Computed values

A (10$\bar{1}$0)-oriented film of Ta$_{2}$Nb (parent-cubic {211} orientation, thickness of about 12 Å, with replacement of the outermost tantalum by vanadium) was studied in DFT (r2SCAN), where its average DOS within approximately ±0.2 eV of the Fermi level equals 0.900 states/eV per atom, its spin polarization near E$_{F}$ equals 5.10 % and its maximum local spin moment equals 2.186 μ_B.
The (010) surface of Ti3VC2N2 in Cm (5.9 Å film) was studied in hybrid DFT (HSE06), where its average DOS within approximately ±0.2 eV of the Fermi level equals 0.373 states/eV per atom.
The (101) facet of Hf$_{4}$NbZn$_{5}$ in P4/mmm, tetragonal (13.0 Å thick film) was studied in optB88-vdW, where its average DOS within approximately ±0.2 eV of the Fermi level equals 0.782 states/eV per atom.
The (11$\bar{2}$0) facet of IrCo$_{2}$Pt in R$\bar{3}$m, rhombohedral (5.3 Å thick film) was studied in SOGGA, where its average DOS within approximately ±0.2 eV of the Fermi level equals 1.508 states/eV per atom, its spin polarization near E$_{F}$ equals -31.41 % and its maximum local spin moment equals 1.997 μ_B.
ZrVGe in I4/mmm, tetragonal was studied in DFT (PBEsol), where its average DOS within approximately ±0.2 eV of the Fermi level equals 0.568 states/eV per atom.
Within DFT (PBEsol), the (110) facet of Sc$_{3}$CP in Cmcm, orthorhombic (13.3 Å thick film) is found to have an average DOS within approximately ±0.2 eV of the Fermi level of 0.923 states/eV per atom.
The (10$\bar{1}$0) facet of Cu$_{2}$Si in P$\bar{6}$2m, hexagonal (21.9 Å thick film) was studied in DFT (PBEsol), where its average DOS within approximately ±0.2 eV of the Fermi level equals 0.268 states/eV per atom.
The (101) facet of ordered NiGa$_{0.8}$Al$_{0.2}$ in P4/mmm, tetragonal (8.5 Å thick film) was studied in HSE12s, where its average DOS within approximately ±0.2 eV of the Fermi level equals 0.354 states/eV per atom.